First-principles data

crystal & symmetry & case & theory & remark & substitutional energy [eV] \\
\hline
C15 CaPt$_2$ & Fd$\bar{3}$m & Cu atom occupying a Pt lattice site ($\mathrm{Cu_{Pt}}$), substitution level 1/16 & AM05 & doubtful: it includes the strain energy of another functional's geometry & 0.9 \\
ε-GaTe & P-6m2 & P substituting for Te (site 1 of 2), 1 in 16 & r2SCAN+D3(BJ) & doubtful & 0.8 \\
α-Al2O3 & R-3c & H substituting for O, 1 in 24 & PBE & - & 7.9 \\
rhombohedral GaAlNAs & R3m & Sn atom occupying an Al lattice site ($\mathrm{Sn_{Al}}$), substitution level 1/7 & PBE & doubtful: it includes the strain energy of another functional's geometry & 0.6 \\
W2S3Te & P3m1 & Cl substituting for S (site 3 of 3), 1 in 12 & rev-vdW-DF2 & - & 1.5 \\
MnS & R-3m & As substituting for S, 1 in 14 & PBEsol & - & 1.9 \\
Nb2WCN2 & Amm2 & Bi substituting for Nb (next to 2 C and 4 N), 1 in 10 & r2SCAN+SOC & doubtful: it includes the strain energy of another functional's geometry & 7.3 \\
rhombohedral SrCu$_4$As$_2$ & R$\bar{3}$m & S atom occupying an As lattice site ($\mathrm{S_{As}}$), substitution level 1/8 & PET-MAD-S 1.6 (machine-learned potential) & - & -0.5 \\
trigonal InAlPAs & P3m1 & Zn atom occupying an Al lattice site ($\mathrm{Zn_{Al}}$) (site 1 of 3), substitution level 1/9 & PBEsol & - & 1.1 \\
hexagonal TaNbN$_2$ & P$\bar{6}$ & B atom occupying a N lattice site ($\mathrm{B_{N}}$), substitution level 1/18 & PET-OMat-S (machine-learned potential) & - & 2.7 \\
monoclinic PbSbS$_2$Br & C2/m & Cl atom occupying a S lattice site ($\mathrm{Cl_{S}}$) (4-fold site), substitution level 1/12 & r2SCAN & - & -0.3 \\
Th3P4-type Hf$_3$N$_4$ & - & Ge atom occupying a N lattice site ($\mathrm{Ge_{N}}$), substitution level 1/16 & LDA & doubtful: it includes the strain energy of another functional's geometry & 7.5 \\
monoclinic TiNbAl$_6$ & C2/m & In atom occupying an Al lattice site ($\mathrm{In_{Al}}$) (next to 8 Al, 1 Nb and 3 Ti), substitution level 1/18 & PBEsol & - & 0.7 \\
tetragonal GeSi$_3$ & P$\bar{4}$m2 & Sb atom occupying a Ge lattice site ($\mathrm{Sb_{Ge}}$), substitution level 1/8 & LDA & doubtful: it includes the strain energy of another functional's geometry & 0.9 \\
BAs & - & Ge atom occupying an As lattice site ($\mathrm{Ge_{As}}$) in a sheet, substitution level 1/16 & MACE-MPA-0 (machine-learned potential) & - & 0.8 \\
orthorhombic Be$_3$ZnO$_4$ & Amm2 & Cl atom occupying an O lattice site ($\mathrm{Cl_{O}}$) (next to 4 Be), substitution level 1/16 & PBE+D3 & doubtful: it includes the strain energy of another functional's geometry & 5.1 \\
trigonal PtBi$_2$ & P31m & In atom occupying a Bi lattice site ($\mathrm{In_{Bi}}$) (site 2 of 3), substitution level 1/18 & PBEsol & - & 0.1 \\
trigonal In$_2$AlN$_3$ & P3m1 & C atom occupying a N lattice site ($\mathrm{C_{N}}$) (site 6 of 6), substitution level 1/18 & PBEsol & doubtful & 3.7 \\
HfZrS4 & P2/m & As substituting for S (next to 1 Hf and 2 Zr), under +2% of biaxial strain in the (100) plane ({0001} on the underlying hexagonal axes), 1 in 16 & vdW-DF-cx & doubtful: it includes the strain energy of another functional's geometry & 2.7 \\
triclinic ZrSSe & P1 & In atom occupying a Zr lattice site ($\mathrm{In_{Zr}}$) (next to 3 S and 3 Se), substitution level 1/12 & LDA & doubtful: it includes the strain energy of another functional's geometry & 4.1 \\
hexagonal MoSSe & P$\bar{6}$m2 & Sc atom occupying a Mo lattice site ($\mathrm{Sc_{Mo}}$) (next to 6 S), substitution level 1/8 & PET-OMat-S+D3(BJ) (machine-learned potential) & - & -0.4 \\
tetragonal SiC & I$\bar{4}$m2 & N atom occupying a C lattice site ($\mathrm{N_{C}}$), biaxial ε$_∥$ = +1% on (001), doping level 1/16 & PBE & - & -0.4 \\
Ga4Al2As5N & Pm & Sn substituting for Ga (site 2 of 4), 1 in 8 & PBEsol & - & 0.9 \\
triclinic GaAlAs$_2$ & P1 & Pb atom occupying an Al lattice site ($\mathrm{Pb_{Al}}$) (site 1 of 3), substitution level 1/6 & PET-OMat-S (machine-learned potential) & - & 1.8 \\